Compound  Space group  System  Theory  Remark  Surface formation energy [J m-2]
ferropseudobrookite (FeTi2O5)  -  (001)-oriented surface, t_film = 20.0 Å  r²SCAN+rVV10  doubtful: it includes the strain energy of another functional's geometry  1.42
SnSi3C2Ge2  P3m1, trigonal  (11-20)-oriented surface, t_film = 7.2 Å  MACE-MPA-0 (machine-learned potential)  -  0.70
SrPdTe  P-6m2  (11-20) surface, 6.9 Å film  DFT (PBEsol)  -  0.78
Sc2TeSe  P-6m2, hexagonal  (11-20)-oriented surface, t_film = 7.7 Å  r2SCAN meta-GGA  -  0.79
Mn5Fe2Ni3  P4/mmm, tetragonal  (101)-oriented surface, t_film = 11.2 Å  HSE06 hybrid DFT  doubtful: it includes the strain energy of another functional's geometry  1.50
BaSrAgBi  F-43m, cubic  (110)-oriented surface, t_film = 11.5 Å  r²SCAN+SOC  doubtful: it includes the strain energy of another functional's geometry  0.49
CoGe  Pnma  (100) surface, 13.4 Å film  DFT (PBEsol)  -  2.59
Ti5V7  P-3m1, trigonal  (10-10)-oriented surface, t_film = 8.6 Å  HSE06 hybrid DFT  doubtful: it includes the strain energy of another functional's geometry  1.81
HfNiGe2  P4/nmm, tetragonal  (100)-oriented surface, t_film = 7.6 Å  MACE-MPA-0 (machine-learned potential)  -  1.56
In2SnS  I-42d, tetragonal  (110)-oriented surface, t_film = 6.6 Å  PET-OMat-S (machine-learned potential)  -  0.30
BaSrCuGe  R3m, rhombohedral  (11-20)-oriented surface, t_film = 4.3 Å  DFT (PBEsol)  -  0.62
WIr  P4/mmm, tetragonal  (110)-oriented surface, t_film = 5.8 Å  r2SCAN meta-GGA  -  3.73
Y5RuIr4  P4/mmm, tetragonal  (110)-oriented surface, t_film = 9.6 Å  HSE06 hybrid DFT  doubtful: it includes the strain energy of another functional's geometry  1.59
Be2SeTe  I-42d  (110) surface, 5.7 Å film  SevenNet-l3i5 (machine-learned potential)  -  0.36
HfSi2  P6_222, hexagonal  (0001)-oriented surface, t_film = 11.3 Å  MS-B86bl  doubtful: it includes the strain energy of another functional's geometry  1.83
CdZn2Se3  P31m, trigonal  (10-10)-oriented surface, t_film = 6.1 Å  r²SCAN+D3(BJ)-ATM  -  0.47